1. low-density a-InGaZnO4 (ρ = 5.53 g/cm³), Zn atom (bonded to 4 O; 3.53 Å from the defect) at an O vacancy (charge +2; the missing O was bonded to 1 In, 1 Ga and 1 Zn; nearest metals Zn at 2.4 Å, In at 2.5 Å, Ga at 2.7 Å, Zn at 3.0 Å and In at 3.2 Å): HSE06 on r2SCAN geometries (remark: such values missed their lab check; a learned potential made the glass) quadrupole coupling C_Q of ⁶⁷Zn 29.1 MHz